DFT results

amorphous 69.3SiO<sub>2</sub>–13.1Al<sub>2</sub>O<sub>3</sub>–13.1P<sub>2</sub>O<sub>5</sub>–4.6B<sub>2</sub>O<sub>3</sub> (mol%) | r2SCAN with HSE06's shift (remark: a learned potential made the glass) | computed Tauc gap 7.20 eV | refractive index at 633 nm 1.488
amorphous 36.2ZnO–29.4SnO<sub>2</sub>–13In<sub>2</sub>O<sub>3</sub>–21.5WO<sub>3</sub> (mol%) | r2SCAN with HSE06's shift (remark: a learned potential made the glass) | computed Tauc gap 3.44 eV | refractive index at 633 nm 2.039
a-Si<sub>0.67</sub>B<sub>0.19</sub>Ba<sub>0.14</sub>O<sub>0.575</sub>N<sub>0.794</sub> | r2SCAN with HSE06's shift (remark: a learned potential made the glass) | computed Tauc gap 4.82 eV | refractive index at 633 nm 1.792
a-Zr<sub>0.74</sub>La<sub>0.26</sub>O<sub>0.748</sub>N<sub>0.748</sub> | r2SCAN with HSE06's shift (remark: a learned potential made the glass) | computed Tauc gap 2.90 eV | refractive index at 633 nm 2.570
a-SiON<sub>0.667</sub> | r2SCAN with HSE06's shift (remark: a learned potential made the glass) | computed Tauc gap 5.34 eV | refractive index at 633 nm 1.724
amorphous 53.6TiO<sub>2</sub>–37.2GeO<sub>2</sub>–9.3Al<sub>2</sub>O<sub>3</sub> (mol%) | r2SCAN with HSE06's shift (remark: a learned potential made the glass) | computed Tauc gap 4.35 eV | refractive index at 633 nm 2.018
amorphous Zr53Pb24Ti23 oxide | r2SCAN with HSE06's shift (remark: a learned potential made the glass) | computed Tauc gap 3.92 eV | refractive index at 633 nm 2.252
a-As<sub>40</sub>Sb<sub>25</sub>Se<sub>35</sub> | r2SCAN with HSE06's shift (remark: a learned potential made the glass; this method failed a lab check: Tauc gap, between like materials) | computed Tauc gap 1.01 eV